Calculated properties

crystal, space group, case, functional, remark, result
the reactant complex of the gas-phase reaction Al(CH3)3 + Si(OH)(CH3)(OSiH3)2 → Al(OSi(CH3)(OSiH3)2)(CH3)2 + CH4, -, singlet; second reactant: a molecular model of a silanol beside a methyl; surface modeled: a low-k organosilicate, ωB97X-D3(BJ), -, entropy relative to the separated reactants at 298 K and 1 bar -183.3 J/(mol K); overall charge on the first reactant's atoms by Hirshfeld (stockholder) partitioning -0.26 e
free-standing (001) slab of polar orthorhombic (Pca21) Hf0.5Zr0.5O2 with 6 cation layers, -, "polar axis c, Hf and Zr in alternate planes, at +1.5% biaxial strain, bare, faces named by its polarization as cut", one-shot HSE06 on r2SCAN+rVV10 orbitals and geometries, "not checked against measurements; the film left that phase as it relaxed, and what it became depends on the search; the k-mesh can miss a band edge", ionisation energy of the positively polarised face 8.33 eV; ionization potential (IP) of the negative polar face 8.33 eV; EA (positive polar face) 3.11 eV; Eea (negatively polarised face) 3.11 eV; computed band gap Eg (counting any surface states) 5.22 eV
elementary step SiHCl2* + * → SiHCl* + Cl* on Mo5Si3(110) with Si termination, -, -, rev-vdW-DF2, not checked against measurements, "reaction energy E_rxn, non-interacting separate adsorbates -0.21 eV"
otherwise H-terminated Si(001)-(2×1) with a top layer of Ge, -, "reaction PHC(CH3)3* → PH2* + CH2C(CH3)2(g) (β-hydride elimination; the group's β H atom goes to the P atom that bore the alkyl) at the two atoms of one dimer (Ge-PHC(CH3)3 and Ge-H), 2.36 nm² supercell", transition-state theory on ωB97M-V//r2SCAN+rVV10, not checked against measurements; a lower path may exist, lg(k/s⁻¹) at 400 °C -9.0; lg(k/s⁻¹) at 600 °C -3.6; lg(k/s⁻¹) at 800 °C -0.2; lg(k/s⁻¹) at 1000 °C 2.1
wurtzite gallium nitride, P63mc, "interstitial F (F_{i}), total magnetic moment 1 μB for q = 0 and 0 μB for q = -1", HISS + one-dimensional multiphonon theory with HSE06 coupling, "one charge is never the lowest (negative U); from an extrapolated curve; other routes probably dominate; such values missed their lab check badly, and real capture can be far faster", direct MPE hole capture cross section at 300 K (initial charge -1) 1.4e-17 cm²
Si2H6 adsorption on Si(100)-2×1 with a single Cl on each atom of every dimer, -, 0.85 intact molecules per nm², rev-vdW-DF2//r2SCAN+rVV10, "not checked against measurements; at best metastable, as a reacted form is lower in r2SCAN+rVV10", "adsorption energy, defined as E(adsorbate/surface) − E(surface) − E(free adsorbate) -0.22 eV"
gaseous SbF2Cl, -, name: chlorodifluoroantimony, ωB97M-V//ωB97X-D3(BJ), -, positive-ion energy change on relaxing from the neutral's geometry -0.28 eV; energy of the optimised anion relative to the vertically formed anion -1.32 eV
gas-phase reaction SiHMe3 + HF → SiMe3F + H2, -, -, ωB97M(2)//PBE0-D3(BJ), -, 298 K reaction enthalpy -139.8 kJ/mol
SiMe3(NEt2) adsorbed on bare RuO2(110), -, 0.85 intact molecules per nm², rev-vdW-DF2, "at best metastable, as a reacted form is lower in r2SCAN+rVV10", minimum H-Ru distance between adsorbate H and surface Ru 1.98 Å
"AlMe2Cl adsorbed on hydroxylated α-Al2O3(0001), with 15.3 bridging OH per nm²", -, 0.73 intact molecules per nm², RPA@PBEsol//r2SCAN+rVV10, "not checked against measurements; counts from the monomer, though the vapour can be largely dimers", "adsorption energy, defined as E(adsorbate/surface) − E(surface) − E(free adsorbate) -1.66 eV"
gas-phase reaction AlH2(N(CH3)2) → AlH2(CH3NCH2) + H, -, -, r2SCAN-D4//PBE0-D3(BJ), not checked against measurements, ΔHr(T = 298 K) 356.9 kJ/mol
"hydrogen interstitial defect in a-In-Ga-O, In/Ga = 1/1", -, "180-atom supercell, sample 4", HSE06 (relaxed in HSE06), a learned potential made the glass; not checked against measurements; the RPA puts such levels lower in energy, "Ec − E(+1/-1) between the ground-state sites of the two charge states (q = -1: hydride only) -0.84 eV; defect level +1/-1 below EC (positive = below the CBM), with each charge state at its minimum-energy site -0.24 eV"
OH-covered SiO2 (101) surface (α-cristobalite model) with 4.9 (Si-O)3Si-OH groups per nm², -, "etch step (*NH)2(*O)SiF + CH3F(g) → (*NH)(*O)SiF2 + *NH(CH3) (CH3F breaking the Si-N back bond; NH in place of two of the site's O neighbours), 1.63 nm² supercell", ωB97M-V//r2SCAN+rVV10 with a CCSD(T) cluster correction, not checked against measurements, adsorption energy before reaction (negative if bound) -0.47 eV; reaction energy referenced to the separated reactants 0.07 eV
Al-for-Ni substitution in amorphous Ni55W45, -, mean of the per-site values, r²SCAN, a learned potential made the glass, atoms-in-molecules (AIM) charge on Al 1.90 e; VB(Al) 5.4 Å3; magnetic moment of Al 0.0 μ_B; separation of the aluminum atom from its closest neighbor 2.34 Å
cubic gallium arsenide (GaAs), F-43m, "interstitial Na at the coherent twin boundary on (111), rotational twin, q = +1, referenced to its lowest-energy bulk site on the polar fault's low-energy side", HSE06 on r2SCAN geometries (VASP), not checked against measurements; uncertain by about 0.005 eV from the potential step across the fault, "relative defect energy ΔE at a site with 3 arsenic and 3 gallium neighbours, 0.1 Å from the fault mid-plane on the anion-face side -0.438 eV"
a single Ir adatom on bare β-Si3N4(0001), -, -, rev-vdW-DF2, "the same calculation in r2SCAN+rVV10 missed its lab check on metal adatoms; the surface is metastable, as it has a lower form", adsorption energy relative to the free atom (negative = bound) -6.217 eV